First-principles data

compound; symmetry; system; method; remark; defect formation enthalpy ΔH_f [eV]
Pd3IrSc2Si4; P-4m2; neutral vacant Ir site (VIr), 40-atom simulation cell, with respect to the elemental phases; r2SCAN; -; 2.59
Ni2CaSiAs; I4mm; neutral As self-interstitial (As_{i}), 25-atom simulation cell, with respect to the elemental phases; r2SCAN; -; 3.47
ZnAuZr2; P4/mmm; neutral Zn-on-Au antisite defect (ZnAu), 32-atom simulation cell, with respect to the elemental phases; SOGGA; doubtful: it includes the strain energy of another functional's geometry; 0.53
GaIn5Sb6; P1; neutral vacant In site (VIn) (site 1 of 3), 36-atom simulation cell, with respect to the elemental phases; r2SCAN+SOC; doubtful: it includes the strain energy of another functional's geometry; 2.56
Nb2ZrSnS8; P3m1; neutral S-on-Sn antisite defect (SSn), 48-atom simulation cell, with respect to the elemental phases; LDA; doubtful: it includes the strain energy of another functional's geometry; 1.86
Ba2Ti2O5; P4/mmm; neutral He interstitial, 36-atom cell, from the pure elements; HSE06; doubtful: it includes the strain energy of another functional's geometry; 1.18
YAg2Si2; I4/mmm; neutral Si interstitial, 25-atom cell, from the pure elements; r2SCAN; -; 3.53
CdPb5Se3Te3; Pmm2; neutral Te-on-Pb antisite defect (TePb) (site 1 of 5), 24-atom simulation cell, with respect to the elemental phases; r2SCAN+rVV10; -; 2.36
Mo2ZrSe4Te2; -; neutral vacant Te site (VTe) (next to 1 Mo and 2 Zr) in a sheet, 27-atom simulation cell, with respect to the elemental phases; SCAN+rVV10; doubtful: it includes the strain energy of another functional's geometry; 1.68
Ga5InN5As; Cm; neutral Cu interstitial defect (Cu_{i}), 36-atom simulation cell, with respect to the elemental phases; SG4; doubtful: it includes the strain energy of another functional's geometry; 2.24
ZnCuBa2O4; P4/mmm; neutral vacant O site (VO) (5-fold site), 32-atom simulation cell, with respect to the elemental phases; r2SCAN; -; 3.63
CaGeO3; R-3; neutral vacant Ca site (VCa), 40-atom simulation cell, with respect to the elemental phases; PBEsol; -; 8.79
Y8SiSe3S4; R-3m; neutral vacant S site (VS) (site 2 of 2), 32-atom simulation cell, with respect to the elemental phases; PBEsol; -; 4.55
BiY4As2Se; P2/m; neutral Se-on-As antisite defect (SeAs) (site 2 of 2), 32-atom simulation cell, with respect to the elemental phases; r2SCAN+SOC; doubtful: it includes the strain energy of another functional's geometry; -0.29
Ga6Zr10C; P-31m; neutral vacant Zr site (VZr) (site 1 of 3), 34-atom simulation cell, with respect to the elemental phases; HSE06; doubtful: it includes the strain energy of another functional's geometry; 3.11
HgSe; -; neutral Se vacancy in a sheet, 32-atom cell, Hg-rich; PET-OMat-S+D3(BJ) (machine-learned potential); -; 0.87
TlCdF2Cl; P4mm; neutral Cd vacancy, 30-atom cell, from the pure elements; PET-OMat-S (machine-learned potential); doubtful: it includes the strain energy of another functional's geometry; 3.42
CoMn2Cr; P4/mmm; neutral Mn-on-Cr antisite defect (MnCr), 32-atom simulation cell, with respect to the elemental phases; r2SCAN; doubtful; 0.51
InSc5Y2N8; P4/mmm; neutral vacant N site (VN) (next to 1 In, 4 Sc and 1 Y), 32-atom simulation cell, with respect to the elemental phases; HSE06; doubtful: it includes the strain energy of another functional's geometry; 3.18
Ta3S2; I4/mmm; neutral C interstitial defect (C_{i}), 25-atom simulation cell, with respect to the elemental phases; SevenNet-l3i5 (machine-learned potential); doubtful: it includes the strain energy of another functional's geometry; 2.48
AlGa5P4Sb2; Pmm2; neutral vacant Al site (VAl), 48-atom simulation cell, with respect to the elemental phases; LDA; doubtful: it includes the strain energy of another functional's geometry; 4.35
Zr5C4N; Immm; neutral vacant C site (VC) (site 2 of 2), 30-atom simulation cell, with respect to the elemental phases; HSE06; doubtful: it includes the strain energy of another functional's geometry; 1.36
SrAl6HfO12; C2; neutral O vacancy (site 2 of 6), 40-atom cell, from the pure elements; HSE06; -; 6.31
VMo2Se2Te4; P3m1; neutral vacant Se site (Va_{Se}) (site 2 of 2), 36-atom simulation cell, with respect to the elemental phases; LDA; doubtful: it includes the strain energy of another functional's geometry; 1.76
BiZr; P213; neutral vacant Zr site (VZr), 32-site supercell, μ_Zr at the Zr-rich limit; r2SCAN; -; 1.95
GeSiC3; Cm; neutral Ge vacancy (site 1 of 2), 50-atom cell, from the pure elements; LDA; doubtful: it includes the strain energy of another functional's geometry; -0.59
Si4C3Ge; Pmn21; neutral vacant Ge site (VGe), 32-atom simulation cell, with respect to the elemental phases; OFR2; doubtful: it includes the strain energy of another functional's geometry; 0.39
In6GaP4As3; P1; neutral In-on-P antisite (site 3 of 4), 28-atom cell, from the pure elements; r2SCAN; -; 2.46
Ga2Al2N3As; Cm; neutral As-on-Ga antisite (site 3 of 4), 32-atom cell, from the pure elements; SevenNet-0 (machine-learned potential); -; 0.76
LaIrZn11; P-1; neutral Ir-on-Zn antisite (next to 10 Zn), 26-atom cell, from the pure elements; r2SCAN; -; -0.73
W5VN6; P-6m2; neutral vacant W site (Va_{W}) (site 3 of 3), 48-atom simulation cell, with respect to the elemental phases; optB88-vdW; doubtful: it includes the strain energy of another functional's geometry; -1.09
Al3Zr; C2/m; neutral vacant Al site (VAl) (site 1 of 3), 32-site supercell, μ_Al at the Al-rich limit; PBEsol; doubtful: it relaxed to a cell whose proportions differ from the given one's by over 8%; 2.06